compound & space group & case & method & lowest optical phonon at the zone centre (negative if imaginary) [cm⁻¹] \\
\hline
trigonal In$_3$Al$_2$GaSb$_6$ & P31m & +0.75% equibiaxial strain in (0001) & r2SCAN meta-GGA & 38.72 \\